{"formula": "amorphous SiO2 with 4.1 OH per nm²", "case": "etch step (*O)2SiF2 + FNO(g) → (*O)SiF3 + *ONO (FNO breaking the Si-O back bond; once the site has reacted with 1 HF), at the Si that starts bonded to F at 1.57, F at 1.58, O at 1.60 and O at 1.61 Å, whose 1.61 Å bond breaks, 1.45 nm² cell", "xc": "HSE06-D3(BJ)//r2SCAN+rVV10 with a ωB97M-V cluster correction", "remark": "not checked against measurements; one patch of a glass that a learned potential made; one site of one small amorphous model; the surface is metastable, as it has a lower form", "adsorption energy before reaction (negative if bound) [eV]": -0.43, "reaction energy (from the separated reactants to the product) [eV]": -0.36}
{"formula": "Si(100)-(2×1), with one Cl on each dimer atom", "case": "etch step (*Si)2(*SiCl)SiCl + Cl(g) → (*Si)2SiCl2 + *SiCl• (Cl• breaking the Si-Si dimer bond), 1.18 nm² cell", "xc": "HSE06-D3(BJ)//r2SCAN+rVV10 with a CCSD(T) cluster correction", "remark": "not checked against measurements; without the halogen atom's spin-orbit coupling", "adsorption energy before reaction (negative if bound) [eV]": -0.07, "reaction energy (from the separated reactants to the product) [eV]": -1.40}